CHGNet 0.3.0+D3(BJ) (machine-learned potential) gives Sr2PbO4-type Cd₂SnO₄ (+3.6% shear strain between [001] and [010]) a lowest ω_opt(Γ) (< 0 if imaginary) of 58.17 cm^-1. r²SCAN gives NaLiTiF6 (space group P312) a lowest ω_opt(Γ) (< 0 if imaginary) of 95.03 cm^-1, an average high-frequency dielectric constant of 2.298, a n_avg (long-wavelength limit, mean over directions) of 1.516 and a Δn (n_e − n_o) of 0.015. PET-OMat-S+D3(BJ) (machine-learned potential) gives CaAl₂C₂ (space group P-3m1) a lowest ω_opt(Γ) (< 0 if imaginary) of 205.1 cm^-1, a direction-averaged lattice contribution to the thermal conductivity at room temperature of 28.94 W/mK, a lattice thermal conductivity perpendicular to the c axis at room temperature of 33.69 W/mK, a c-axis phonon thermal conductivity κ_ph at room temperature of 19.44 W/mK and an isotropic average of the lattice thermal conductivity tensor at room temperature in the absence of isotopic disorder of 29.74 W/mK. N12 gives Nb₂Mo₃ (space group I4/mmm) a lowest ω_opt(Γ) (< 0 if imaginary) of 100.2 cm^-1. GGA-PBEsol gives RhPt (space group I4₁/amd) a lowest ω_opt(Γ) (< 0 if imaginary) of 130.1 cm^-1. rVV10 predicts that Sn₂STe (space group Pmn2₁) (on the lattice of Ge2STe) has a lowest ω_opt(Γ) (< 0 if imaginary) of 33.69 cm^-1. HSE predicts that Y₂ScCu (space group P4mm) has a lowest ω_opt(Γ) (< 0 if imaginary) of 81.82 cm^-1. GGA-PBEsol gives In₂Sb (space group P6₃/mmc) (on the lattice of In2Bi) a lowest ω_opt(Γ) (< 0 if imaginary) of -33.66 cm^-1. LDA predicts that Sb₂SSeTe (space group P2₁/m) has a lowest ω_opt(Γ) (< 0 if imaginary) of 51.99 cm^-1. r2SCAN+D3(BJ) gives RbNaMgO₂ (space group C2/c) (+3% biaxial strain in the (001) plane) a lowest ω_opt(Γ) (< 0 if imaginary) of 53.20 cm^-1, an average high-frequency dielectric constant of 2.826 and a n_avg (long-wavelength limit, mean over directions) of 1.681. MACE-MPA-0 (machine-learned potential) gives HfGa2 (space group Cmcm) a lowest ω_opt(Γ) (< 0 if imaginary) of 71.49 cm^-1. MACE-MPA-0+D3(BJ) (machine-learned potential) predicts that Cs₄Sr₄AsPBi₂ (space group I4mm) has a lowest ω_opt(Γ) (< 0 if imaginary) of 28.95 cm^-1.